DFT results

Ba5Pd2 (space group C2/c) / r2SCAN / total magnetic moment per atom: 0.00 μ_B/atom
PtAgBi2(10-10) slab (space group #164), slab: large / r2SCAN / DFT-r2SCAN adsorption energy of atomic hydrogen: -0.097 eV / ΔE_ads(CO) at the r²SCAN level: -0.74 eV / E_ads(H) − E_ads(CO) (r²SCAN): 0.64 eV